Simulation summary

With rev-vdW-DF2, we obtain for BaYZn$_2$Ge$_2$(11$\bar{2}$0) surface (P$\bar{3}$m1) (thickness t = 6.4 Å) a density of states within about 0.2 eV of the Fermi level of 0.516 states/eV per atom.
As measured, UPd2Ge2 (I4/mmm) has an ordered moment of 2 μB (ThCr2Si2 type, for U). Calculations on UPd2Ge2 (I4/mmm) with HSE06 hybrid DFT (remark: not the ground state) yield a density of states within about 0.2 eV of the Fermi level of 0.599 states/eV per atom, a spin polarisation near the Fermi level of 9.94 % and a largest spin moment on one atom of 2.547 μB.
Calculations on BaPt$_3$(11$\bar{2}$0) surface (R$\bar{3}$m) (thickness t = 9.1 Å) with optPBE-vdW yield a density of states within about 0.2 eV of the Fermi level of 0.774 states/eV per atom.
Calculations on MgScNi(101) surface (P4/mmm) (thickness t = 9.1 Å) with HSE06 hybrid DFT yield a density of states within about 0.2 eV of the Fermi level of 0.537 states/eV per atom.
Calculations on Y$_2$PtAl (P4/mmm) with DFT (PBEsol) yield a density of states within about 0.2 eV of the Fermi level of 0.391 states/eV per atom, a mean Fermi velocity of 4.897 10⁵ m/s, a shear modulus (Hill average) of 39.20 GPa, a Young's modulus (Hill average) of 102.3 GPa, an elastic constant C11 of 136.7 GPa and an elastic constant C12 of 78.60 GPa.
With HSE06 hybrid DFT, we obtain for Mo$_3$Ru$_2$Ni(11$\bar{2}$0) surface (P$\bar{6}$m2) (thickness t = 8.2 Å) a density of states within about 0.2 eV of the Fermi level of 0.705 states/eV per atom.
With HSE06 hybrid DFT, we obtain for Ag$_5$SF$_4$(110) surface (I4/m) (thickness t = 11.0 Å) a density of states within about 0.2 eV of the Fermi level of 0.224 states/eV per atom.
With HSE06 hybrid DFT, we obtain for BaLaZn$_2$Si$_2$ (P$\bar{3}$m1) a density of states within about 0.2 eV of the Fermi level of 0.461 states/eV per atom.
With r2SCAN+SOC, we obtain for Ca$_5$ZnIn$_4$(110) surface (P4/mmm) (thickness t = 8.0 Å) (remark: doubtful: the cells may differ in a second way, such as a distortion that only some of them made, so their differences needn't come from the stated change) a density of states within about 0.2 eV of the Fermi level of 0.655 states/eV per atom.
Calculations on a slab model of the (0001) surface of Au$_8$AgZn$_6$ (around 11 Å in thickness, indices relative to the ordered structure's axes) with WC yield a density of states within about 0.2 eV of the Fermi level of 0.287 states/eV per atom.
With HISS, we obtain for Fe$_5$Co$_3$PdNi(110) surface (P4mm) (thickness t = 5.7 Å) a density of states within about 0.2 eV of the Fermi level of 0.180 states/eV per atom, a spin polarisation near the Fermi level of 28.84 % and a largest spin moment on one atom of 3.432 μB.
With HISS, we obtain for FeAlGe(001) surface (P4/nmm) (thickness t = 16.4 Å) a density of states within about 0.2 eV of the Fermi level of 0.299 states/eV per atom.
Calculations on the (110) surface of Ca4Au5In (P4/mmm) (7.6 Å film) with DFT (PBEsol) yield a density of states within about 0.2 eV of the Fermi level of 0.566 states/eV per atom.
Calculations on RuPt$_4$Pd(110) surface (P4/mmm) (thickness t = 7.7 Å) with r2SCAN+D3(BJ) yield a density of states within about 0.2 eV of the Fermi level of 1.355 states/eV per atom.
Calculations on CoNiAs(10$\bar{1}$0) surface (P$\bar{6}$2m) (thickness t = 5.2 Å) with AM05 yield a density of states within about 0.2 eV of the Fermi level of 1.069 states/eV per atom.
Calculations on PtTe(10$\bar{1}$0) surface (P6$_3$/mmc) (thickness t = 3.7 Å) with DFT (PBEsol) yield a density of states within about 0.2 eV of the Fermi level of 0.348 states/eV per atom.